r²SCAN+rVV10 gives Pt3CTe (I4/mmm) a calculated band gap of 0.0 eV.
r²SCAN gives ordered Sn<sub>0.25</sub>Ge<sub>0.25</sub>Si<sub>0.5</sub> (#147) a density of 4.24 g/cm³, an energy above competing phases of 68 meV/atom, a cohesive energy of 4.05 eV/atom and a states at Fermi level of 0.13 per eV per atom.
r²SCAN gives Ta<sub>4</sub>Ge (#139) a volume of 18 Å³/atom.
HSE predicts that Li<sub>5</sub>CaF<sub>7</sub> (#63) has a calculated band gap of 9.3 eV.
r²SCAN predicts that CaCoGe (#129) has a bulk modulus of 65 GPa.
r²SCAN+U predicts that Cr<sub>4</sub>BO<sub>8</sub> (#62) has a volume of 9 Å³/atom.
r²SCAN+rVV10 predicts that CuZn<sub>2</sub>FeTe<sub>4</sub> (#121) has a largest atomic moment of 3.52 μB, a magnetisation of 0.00 T and a lead of parallel spins over the best other order of -120 meV per magnetic atom.
r²SCAN predicts that a RuOs<sub>2</sub>O<sub>6</sub>(210) slab (#60) has a work function of 5.3 eV.
r²SCAN+U gives SrLa<sub>3</sub>Ni<sub>2</sub>O<sub>8</sub> (#38) a shear modulus of 81 GPa and a Young's modulus of 206 GPa.
r²SCAN gives HfFe<sub>3</sub>As<sub>4</sub> (#6) a volume of 16 Å³/atom.
r²SCAN gives a V<sub>3</sub>CoNi<sub>2</sub>Si<sub>3</sub>(010) slab (#14) a work function of 4.1 eV.
r²SCAN gives Ir6Ge (P21/m) a formation energy of -0.1 eV/atom.
the learned potential PET-MAD, at its own relaxed structure and not DFT's predicts that Sr2RhF7 (P21/c) has a volume in a learned potential, at its own relaxed structure of 13.88 Å³ per atom, a formation energy in a learned potential, at its own relaxed structures of -3.303 eV per atom and an energy above rivals in a learned potential, at its own relaxed structures of -7 meV per atom.
HSE predicts that AsS<sub>2</sub> (#4) has a calculated band gap of 2.1 eV.
r²SCAN+rVV10 gives Sn<sub>2</sub>GeO<sub>4</sub> (#2) a volume of 16 Å³/atom.
r²SCAN+rVV10 predicts that elpasolite Cs<sub>2</sub>KEuF<sub>6</sub> (remark: the magnetic order is undecided) has a largest atomic moment of 5.88 μB, a magnetisation of 0.33 T and a lead of parallel spins over the best other order of 0.0 meV per magnetic atom.